| Formula | Case | Functional | Remark | Smallest-magnitude principal value of the ⁷⁵As hyperfine tensor [MHz] | Principal HFCC A(⁷⁵As), intermediate in magnitude [MHz] | ⁷⁵As principal hyperfine coupling constant of largest magnitude [MHz] |
|---|---|---|---|---|---|---|
| GaAs | vanadium replacing Ga, charge -1, spin 3/2, about C3v symmetry, nucleus: As with 4 Ga at 2.44 to 2.45 Å, 6.08 Å from the atom with the most spin, mean of 3 alike | DFT-HSE06 | the isotropic part lacks core polarization; in a test radical the isotropic part was over 25% off the all-electron value | 9.41 | 9.93 | 10.0 |